Compound	Symmetry	Method	Refractive index anisotropy (Δn)	Refractive index	experimental value
defect chalcopyrite HgAl2S4	-	r2SCAN, of the electrons alone, at long wavelengths	0.088	2.293	-
alpha′H-Ca2SiO4	Pnma	r2SCAN0, of the electrons alone, at long wavelengths	0.031	1.680	size of the birefringence = 0.012 (γ), refractive index = 1.645 (γ (shannonite), at 589 nm, middle principal value)
sodium niobium oxide (NaNbO3)	#167	B3LYP, of the electrons alone, at long wavelengths	0.019	2.254	-
aluminum monosulfide (AlS)	#160	r2SCAN, of the electrons alone, at long wavelengths	0.384	2.254	-
calcium orthogermanate (Ca2GeO4)	#63	r2SCAN0, of the electrons alone, at long wavelengths	0.035	1.701	-
CaAl2S4	Fddd	r2SCANh, of the electrons alone, at long wavelengths	0.110	2.099	-
indium(II) chloride (InCl2)	#52	r2SCANh, of the electrons alone, at long wavelengths	0.080	1.788	InCl2 (phase not stated): refractive index = 1.726
LiCaSb	Pnma	r2SCANh, of the electrons alone, at long wavelengths	0.037	2.928	-
SrGaAsO	P63mc	HSE06, of the electrons alone, at long wavelengths	0.629	2.592	-
Bi6MoO12	#148	r2SCANh, of the electrons alone, at long wavelengths	0.007	2.453	-
PbTm2S4	#62	HSE06, of the electrons alone, at long wavelengths	0.027	2.599	-
mercuric sulfate (HgSO4)	#31	r2SCANh, of the electrons alone, at long wavelengths	0.101	1.832	refractive index = 1.81 (at 589 nm, middle principal value)
MgMnTi2O6	#146	HSE06, on the structure from r2SCAN+U, of the electrons alone, at long wavelengths	0.206	2.150	-
SrGa4O7	#15	r2SCANh, of the electrons alone, at long wavelengths	0.036	1.730	-
Sr2Bi2O5	#11	r2SCANh, of the electrons alone, at long wavelengths	0.148	1.986	-
Ba3Zr2O7	#139	r2SCAN, of the electrons alone, at long wavelengths	0.016	2.065	-